First-principles data

Ba1 Sr1 Te2 in P4/mmm, uniaxial strain ε = +1% along [001]
functional: hybrid DFT (HSE06)
computed min. direct gap: 2.423 eV

Nb1 S4 Sn1 in P2/m
functional: HSE06+D3(BJ)
remark: doubtful: the cell and its end members may not have kept one structure
mixing enthalpy with respect to P3̄m1 SnS₂ and P3̄m1 NbS₂: 99.16 meV per atom

Cu2In3 in P-3m1
functional: SCAN
density of electronic states g(E) within roughly 0.2 eV on either side of the Fermi level: 0.361 states/eV per atom

Ga1 In1 N6 Sc4 in P3m1
functional: PET-OMAD-S (machine-learned potential)
softest optical mode frequency at q = 0 (negative if unstable): 80.64 cm^-1
directionally averaged lattice thermal conductivity κ_L at room temperature: 6.862 W m⁻¹ K⁻¹
lattice contribution to the thermal conductivity normal to the c axis at room temperature: 7.362 W m⁻¹ K⁻¹
c-axis lattice thermal conductivity at room temperature: 5.861 W m⁻¹ K⁻¹
direction-averaged lattice contribution to the thermal conductivity at room temperature with every element isotopically pure: 6.872 W m⁻¹ K⁻¹

ScIrSi3 in I4mm
functional: PET-OMat-S (machine-learned potential)
elastic stiffness constant C44: 38.72 GPa
ν_H: 0.383
longitudinal sound velocity v_l (polycrystalline): 5.144 km s⁻¹
transverse sound velocity v_t of the polycrystalline aggregate: 2.243 km s⁻¹
Debye temperature from elastic constants: 296.6 K

Al1 N4 Sc3 in Cmmm
functional: DFT (r2SCAN)
remark: without LO-TO splitting
maximum zone-center phonon frequency (no LO-TO splitting): 710 cm^-1

MgSc2ZrO in P4/mmm
functional: DFT-PBEsol
compression modulus: 103 GPa

Sn2Y2Cu2As3P in Cm
functional: DFT-PBEsol
Voigt–Reuss–Hill shear modulus: 32.95 GPa
E_Hill: 85.89 GPa
ν_H: 0.303
longitudinal sound velocity v_l (polycrystalline): 4.401 km s⁻¹
transverse sound velocity v_t of the polycrystalline aggregate: 2.337 km s⁻¹
Debye temperature from elastic constants: 277.6 K

Cd2InSbO6 in R3
functional: SCAN
electron effective mass: 0.18 m_e

Al3 Ru4 W1 in I4/mmm, uniaxial strain ε = -1.5% along [100]
functional: hybrid DFT (HSE06)
computed energy gap: 0.0 eV

N2 Ti1 W1 in P6̄m2
functional: DFT (r2SCAN)
volume: 11 Å^3/atom

Ba2SrAs2 in P-3m1, +1.5% biaxial strain in the (0001) plane
functional: AM05
computed energy gap: 0.6 eV

Li6YLuAs4 in C2/m, +1% biaxial strain in the (100) plane
functional: hybrid DFT (HSE06)
volume: 17 Å^3/atom

Bi1 Ga1 S3 in P2₁/m
functional: hybrid DFT (HSE06)
calculated density: 5.117 g/cm3
mean nearest-neighbour (NN) spacing: 2.468 angstrom
lattice parameter a: 6.016 angstrom
unit-cell edge length b: 3.762 angstrom
cell parameter along the c axis: 11.02 angstrom
∠(a, c) of the conventional cell: 102.6 degrees

Ta3Se2 in I4/mmm
functional: rVV10
remark: without LO-TO splitting
maximum zone-center phonon frequency (no LO-TO splitting): 216 cm^-1

Ca2 Pt1 Se1 in P4/mmm
functional: DFT (r2SCAN)
softest optical mode frequency at q = 0 (negative if unstable): 46.15 cm^-1
directionally averaged lattice thermal conductivity κ_L at room temperature: 5.075 W m⁻¹ K⁻¹
lattice contribution to the thermal conductivity normal to the c axis at room temperature: 5.319 W m⁻¹ K⁻¹
c-axis lattice thermal conductivity at room temperature: 4.587 W m⁻¹ K⁻¹
direction-averaged lattice contribution to the thermal conductivity at room temperature with every element isotopically pure: 5.198 W m⁻¹ K⁻¹

Ag1 Mg1 Rb1 Te2 in I4̄m2, uniaxial strain ε = -1% along [001]
functional: DFT (r2SCAN)
softest optical mode frequency at q = 0 (negative if unstable): 44.84 cm^-1
orientationally averaged electronic relative permittivity ε_r,∞: 5.419
polarization-averaged long-wavelength refractive index: 2.328

AgCuZn4 in P4/mmm
functional: DFT (r2SCAN)
volume: 17 Å^3/atom

Lu1 O4 Sc1 in Cm
functional: DFT-PBEsol
computed min. direct gap: 3.520 eV

Ni1 Si2 Ta2 in Immm
functional: SevenNet-0 (machine-learned potential)
remark: without LO-TO splitting
maximum zone-center phonon frequency (no LO-TO splitting): 437 cm^-1

yttrium niobate in C2/m
functional: hybrid DFT (HSE06)
remark: doubtful: two programs disagree under PBEsol
d_min(Nb–any atom): 1.799 angstrom

CaIn2As2 in R-3m
functional: DFT (LDA)
volume: 25 Å^3/atom

Cd1 Mg3 Se1 Te3 in Amm2
functional: r2SCAN+SOC
electron effective mass: 0.18 m_e

La1 Ti3 in P6̄m2
functional: SevenNet-l3i5 (machine-learned potential)
Voigt–Reuss–Hill shear modulus: 7.91 GPa
E_Hill: 23.02 GPa
elastic stiffness constant C11: 106.7 GPa
elastic stiffness constant C12: 102.4 GPa
elastic stiffness constant C13: 59.83 GPa
elastic stiffness constant C33: 128.4 GPa